Calculated properties

| formula | symmetry | method | calculated VBM–CBM gap [eV] | observed |
|---|---|---|---|---|
| orthorhombic copper gallium telluride | C222, #21 | hybrid DFT (HSE06) | 1.15 | CuGaTe2 (chalcopyrite, I-42d): band gap 1.24 eV (direct) |